First-principles data

Task: estimate the r2SCAN meta-GGA result for Mg4Pd7Au [P-1, No. 2].
Answer: Fermi-level density of states g(E_F) in the presence of SOC 0.36 per eV per atom

Q: What does r²SCAN+rVV10 give for Sr4SbAs [P4/mmm]?
A: The shear modulus of elasticity is 18.6 GPa, the elastic modulus (E) is 47.1 GPa, the Poisson's ratio σ is 0.27, the D_calc is 4.16 g/cm^3, the bulk modulus (K) is 33.6 GPa and the universal anisotropy index A^U is 0.89.

Q: What does r2SCAN meta-GGA give for Ti4InGaN2 [P-6m2, No. 187]?
A: The Re ε_r at 633 nm wavelength is 5.5 and the ε_2 at 633 nm is 24.

Task: estimate the r2SCAN meta-GGA result for BaAg(SeO4)2 [P-1, No. 2].
Answer: heat of formation -1.14 eV/atom

Q: What does r2SCAN meta-GGA give for Y5Ru3 [I4/mcm, No. 140]?
A: The ħω_p is 2.19 eV, the v_F,rms is 2.28 ×10⁵ m/s, the ρ·λ is 25.5 ×10⁻¹⁶ Ω m², the lowest Drude plasma frequency is 1.88 eV, the largest intraband plasma frequency is 2.33 eV and the resistivity × MFP along the best axis is 23.4 ×10⁻¹⁶ Ω m².

Task: estimate the r²SCAN+rVV10 result for rhombohedral Sb2Se3.
Answer: electron effective mass m_n* (density of states) 0.14 mₑ, N_C (300 K) 1.3e+18 per cm³, spacing of the two lowest CBs 0.75 eV, hole effective mass 0.22 mₑ, hole DOS mass m_dh 0.20 mₑ and effective density of states in the valence band at 300 K 2.3e+18 per cm³

Q: What does r2SCAN meta-GGA give for CaGd4O7 [P-1, No. 2]?
A: The C44 is 59.6 GPa, the C55 is 31.3 GPa, the C66 is 58.1 GPa, the C14 is 10.2 GPa, the C15 is -0.9 GPa and the C16 is -0.1 GPa.

Q: What does r2SCAN meta-GGA give for ScMgZnGa [F-43m, No. 216]?
A: The nearest-neighbour bond length d(Mg–Zn) is 2.85 angstrom, the nearest-neighbour bond length d(Sc–Ga) is 2.85 angstrom and the nearest-neighbour bond length d(Sc–Zn) is 2.85 angstrom.

Q: What does r2SCAN meta-GGA give for TaNb2B6 [P6/mmm, No. 191]?
A: The Fermi-level density of states g(E_F) in the presence of SOC is 0.35 per eV per atom and the binding energy per atom relative to free atoms (SOC included) is 7.10 eV/atom.

Q: What does r²SCAN + SOC give for Cs6H2Br3F [C2/m, No. 12]?
A: The E_g (r2SCAN+SOC) is 3.59 eV.

Q: What does r²SCAN+rVV10 give for C15H24N2O4 [P1, No. 1]?
A: The mean Bader charge on carbon atoms is 0.26 e, the mean Bader charge on hydrogen atoms is 0.15 e, the mean Bader charge on oxygen atoms is -1.28 e and the mean Bader charge on nitrogen atoms is -1.18 e.

Task: estimate the r2SCAN meta-GGA result for BaCuMg2S4 [Cmcm, No. 63].
Answer: computed bandgap 0.00 eV